DFT results

Compound, Space group, System, Functional, Remark, Isotropic ¹¹⁹Sn hyperfine coupling constant A_iso [MHz], A_dip(¹¹⁹Sn) (A∥ = A_iso + 2A_dip) [MHz]
rutile SnO2, P42/mnm, "Al on Sn's site, charge +1, spin 1, about C1 symmetry, nucleus: Sn with 6 O at 2.03 to 2.23 Å, 2.23 Å from the atom with the most spin", PBEsol on HSE06 geometries, not a gapped ground state in this method; the isotropic part lacks core polarization, 81.7, 2.15